rhombohedral ordered Sn₀.₁₂₅Ge₀.₈₇₅ (space group R3) by vdW-DF3-opt1 -> DOS within ~0.2 eV of E_F 0.250 states/eV per atom
orthorhombic ZrPt₅ (space group Cmmm) by MS-B86bl -> DOS within ~0.2 eV of E_F 0.773 states/eV per atom
trigonal PdTeSe (space group P3m1) by HISS -> DOS within ~0.2 eV of E_F 0.283 states/eV per atom, ⟨v_F⟩ 6.433 10⁵ m/s
orthorhombic CuAuIn (space group Imma) by BLYP -> DOS within ~0.2 eV of E_F 0.279 states/eV per atom
orthorhombic Y₂ZrScP₂ (space group Immm), ε_biax = +1.6% in the (001) plane, all other strains zero by r2SCAN meta-GGA -> DOS within ~0.2 eV of E_F 1.098 states/eV per atom, strain energy 6.753 meV/atom, mean in-plane stress (negative in compression) 3.062 GPa
monoclinic Rh₃PtGa₂ (space group P2/m), ε_biax = +3% in the (001) plane, all other strains zero by DFT (PBEsol) -> DOS within ~0.2 eV of E_F 0.760 states/eV per atom, strain energy 36.75 meV/atom, mean in-plane stress (negative in compression) 12.98 GPa
orthorhombic MoAl₂ (space group Cmmm) by HSE12s -> DOS within ~0.2 eV of E_F 0.489 states/eV per atom, G_VRH 91.81 GPa, E_VRH 230.4 GPa, ν_H 0.255, isotropic aggregate V_P 7.075 km/s, v_t (polycrystal) 4.058 km/s
hexagonal Y₃CuAl₃Ge₂ (space group P6̄2m) by r2SCAN meta-GGA -> DOS within ~0.2 eV of E_F 0.406 states/eV per atom
rhombohedral In₂CO (space group R3̄m) by BEEF-vdW -> DOS within ~0.2 eV of E_F 0.170 states/eV per atom
tetragonal TaZn₂Sb (space group I4̄m2) by M06-SX -> DOS within ~0.2 eV of E_F 0.103 states/eV per atom
V2W3N5 (space group P-6m2) by SCAN -> DOS within ~0.2 eV of E_F 0.416 states/eV per atom
hexagonal Co₃N (tricobalt nitride) (space group P6̄m2) by DFT-LDA -> DOS within ~0.2 eV of E_F 0.843 states/eV per atom, ⟨v_F⟩ 2.264 10⁵ m/s, DOS spin polarization near E_F -54.70 %, largest local magnetic moment (spin contribution) 1.851 Bohr magnetons
orthorhombic BeTa (space group Cmcm), fixed BeZr cell by DFT (PBEsol) -> DOS within ~0.2 eV of E_F 0.685 states/eV per atom, ⟨v_F⟩ 4.349 10⁵ m/s, direction-averaged Drude plasma frequency 4.924 eV, direction-averaged ρλ 9.905 10⁻¹⁶ Ω m²
FeCo2PdN (space group P4/mmm), +3.38% shear strain between [110] and [001] by DFT (PBEsol) -> DOS within ~0.2 eV of E_F 0.918 states/eV per atom, DOS spin polarization near E_F -59.63 %, largest local magnetic moment (spin contribution) 2.505 Bohr magnetons, strain energy 3.454 meV/atom, shear stress 3.054 GPa
cubic NbAgCu₄ (space group F4̄3m) by WC -> DOS within ~0.2 eV of E_F 0.473 states/eV per atom
cubic NiPtGe (space group F4̄3m) by WC -> DOS within ~0.2 eV of E_F 0.576 states/eV per atom, ⟨v_F⟩ 5.073 10⁵ m/s
tetragonal Sc₂Rh₄ZnGa (space group P4/mmm) by MS0 -> DOS within ~0.2 eV of E_F 0.311 states/eV per atom
HfSi (space group Cmcm) by N12-SX -> DOS within ~0.2 eV of E_F 0.188 states/eV per atom, ⟨v_F⟩ 6.535 10⁵ m/s
orthorhombic Ti₃Ru (space group Immm) by r2SCAN+D3(BJ)+SOC -> DOS within ~0.2 eV of E_F 0.992 states/eV per atom, ⟨v_F⟩ 2.807 10⁵ m/s
orthorhombic Au₃Ga₂B (space group Pmm2), fixed Ir₃Ga₂B cell by r2SCAN+SOC -> DOS within ~0.2 eV of E_F 0.255 states/eV per atom
Au3Cu5 (space group Cmmm) by HSE06 hybrid DFT -> DOS within ~0.2 eV of E_F 0.232 states/eV per atom
rhombohedral Ca₂Cu₃Si (space group R3̄m) by HISS -> DOS within ~0.2 eV of E_F 0.351 states/eV per atom
HfTi2AlC4 (space group Pmmm) by DFT-LDA -> DOS within ~0.2 eV of E_F 0.373 states/eV per atom
orthorhombic TiMo₃ (space group Immm) by r2SCAN meta-GGA -> DOS within ~0.2 eV of E_F 0.620 states/eV per atom, ⟨v_F⟩ 5.155 10⁵ m/s, direction-averaged Drude plasma frequency 6.197 eV, direction-averaged ρλ 8.590 10⁻¹⁶ Ω m²